Computed values

N on B's site next to O on N's site in h-BN [P63/mmc] (at the measured lattice, charge 0, spin 1/2, about Cs symmetry, nucleus: B with 3 N at 1.44 to 1.45 Å, 3.12 Å from the atom with the most spin, mean of 2 alike) was studied in PBEsol on HSE06 geometries, where its a$_{iso}$(¹¹B) equals -0.10 MHz, its A$_{dip}$(¹¹B) (A∥ = A$_{iso}$ + 2A_dip) equals 0.65 MHz, its e²qQ/h for ¹¹B equals 3.45 MHz and its ∫(ρ↑ − ρ↓) dV over the atom's Voronoi cell equals 0.001 electrons. Within rev-vdW-DF2, an adatom of phosphorus on the NiAl(110) surface terminated by a mixed aluminum–nickel layer (1.4 × 10¹⁴ P atoms/cm², lowest-energy position) is found to have a P vibrational frequency (lowest of three modes, frozen lattice) of 204 cm⁻¹, a ν$_{mid}$(P) (middle of 3 modes, fixed host) of 250 cm⁻¹ and a P vibrational frequency (highest of three modes, frozen lattice) of 272 cm⁻¹. the gas-phase protolysis Rh(NH2)2F4 + NH3 → Rh(NH2)3F3 + HF was studied in transition-state theory with Eckart tunneling on ωB97M-V//ωB97X-D3(BJ) (remark: this method missed its lab check on rates; needs a change of spin, so may be far slower), where its log₁₀(k$_∞$/cm³ molecule⁻¹ s⁻¹) at 100 °C for the quartet pathway equals -16.2, its log₁₀(k$_∞$/cm³ molecule⁻¹ s⁻¹) at 200 °C for the quartet pathway equals -15.4, its log₁₀(k$_∞$/cm³ molecule⁻¹ s⁻¹) at 300 °C for the quartet pathway equals -14.8 and its log₁₀(k$_∞$/cm³ molecule⁻¹ s⁻¹) at 400 °C for the quartet pathway equals -14.4. An ordered monolayer of the carboxylic acid C9H18O2 (R-COOH → RCOO* + ½ H2, R = octyl) on bare CoSi2(111), ending in a Si-Co-Si trilayer (grafting density 5.47 molecules/nm², 2 per simulation cell) was studied in rev-vdW-DF2 (remark: this kind of calculation missed its lab check; such tilts were far too large; includes a rearrangement of the surface), where its average chain tilt angle with respect to the surface normal equals 7.5 °. An Al–Al defect pair (AlZr–AlZr) in monoclinic ZrO$_2$ [No. 14] (charge -1, spin 1/2, about C1 symmetry, nucleus: Zr with 7 O at 2.03 to 2.33 Å, 2.22 Å from the atom with the most spin) was studied in PBEsol on HSE06 geometries (remark: this charge is never the stable one; the isotropic part lacks core polarization), where its Zr-91 spin-dipolar hyperfine constant A$_{dip}$ (A∥ = A$_{iso}$ + 2A_dip) equals -1.55 MHz. Within a mean-field microkinetic model on rev-vdW-DF2 (worse than guessing on published processes), thermal Ir ALD on Ir(100) (Ir(COD)Cp/purge/O$_2$/purge/H$_2$/purge) (doses: 10 Pa for 2 s then 100 Pa for 10 s then 100 Pa for 10 s, with 5 s purges, cod: 1,5-cyclooctadiene) (remark: this model missed its lab check; the model has no sink for the precursor's carbon, so any that stays limits growth; self-limited growth) is found to have a net growth per cycle (GPC) of Ir at 300 °C of 1.6 atoms/nm². Within r²SCAN-D4/SMD//B3LYP-D4, the Si-C bond-breaking step in wet etching of low-k SiCOH (modeled by the Si(OH)$_3$-CH$_3$ cluster) by aqueous OH⁻ (1 further explicit water, etchant at 1 mol/L, associative path) (remark: this method missed its lab check; the change with temperature is unreliable; B3LYP-D4 and ωB97M-V disagree, so the saddle may be misplaced; with so few waters the barrier may be far off) is found to have a per-bond log10 TST rate (rate in s⁻¹) for 1 M etchant at T = 80 °C of -3.8. Within r²SCAN on HSE06 geometries, substitutional Fe (FeGe) in diamond-cubic Ge [No. 227] (at the measured lattice, charge -2, spin 2, about D2d symmetry, nucleus: Ge with 4 Ge at 2.44 to 2.45 Å, 6.18 Å from the atom with the most spin, mean of 8 alike) (remark: the isotropic part lacks core polarization) is found to have an isotropic ⁷³Ge hyperfine constant of -2.80 MHz and a ⁷³Ge axial hyperfine parameter b (defined by A∥ = a + 2b) of -0.18 MHz. *NHN → *N$_2$ + *H over Pt(111) was studied in RPBE//rev-vdW-DF2 (remark: not checked against measurements), where its reaction energy for separately adsorbed reactants and products equals -1.13 eV. A Ga atom (bonded to 4 O; 3.02 Å from the defect) at interstitial H (charge +1; as a hydroxyl; nearest metals Ga at 2.3 Å, Zn at 2.4 Å, Zn at 2.8 Å, Ga at 3.0 Å and Ga at 3.3 Å) in amorphous gallium-zinc oxide (5:1 Ga:Zn) was studied in HSE06 on r²SCAN geometries (remark: such values missed their lab check; a learned potential made the glass), where its C_Q (e²qQ/h) of ⁷¹Ga equals 25.5 MHz. the elementary step MoBr$_4$* → MoBr$_3$* + Br* on H-covered Mo(110) with 10.7 preadsorbed H atoms per nm² (slab cell with a surface area of 1.12 nm²) was studied in harmonic transition-state theory on optB88-vdW//rev-vdW-DF2 (remark: the same calculation in rev-vdW-DF2 missed its lab check on clean surfaces' barriers; any barrier to entering the layer is left out; may be too fast, as any rise to the separated fragments isn't counted), where its log₁₀ of the reaction probability per gas-surface collision at 300 °C, without blocking by the layer equals 0.0. gaseous MnCp(CO)(PH3) (name: carbonyl(cyclopentadienyl)(phosphine)manganese) was studied in ωB97M-V//ωB97X-D3(BJ) (remark: a ground state's spin is unsure), where its Mn 3d character of the orbital vacated on vertical ionization equals 76 %, its C 2p character of the orbital vacated on vertical ionization equals 14 %, its O 2p character of the orbital vacated on vertical ionization equals 8 % and its RMS radius of the orbital vacated by vertical ionization equals 1.4 Å.